ZrSnS3Te (P1), 3/3 superlattice
functional: r²SCAN
mean distance from Zr to its 4 nearest neighbours: 2.503 Å